HSE06 run on Sc2AlSi2 (space group P4/mbm), neutral Si vacancy, 30-atom cell, from the pure elements (remark: doubtful: it includes the strain energy of another functional's geometry) finished: defect formation energy = 2.03 eV
PBEsol run on Al6PAsSb4 (space group P1), B-on-Al substitution (BAl) (site 6 of 6), 1 out of 24 finished: substitution energy = 2.10 eV